Ir2Cu (P-3m1, #164) was studied in DFT-r2SCAN, where its DOS at the Fermi level (SOC included) equals 0.70 per eV per atom and its atomization energy per atom with SOC equals 5.50 eV atom⁻¹.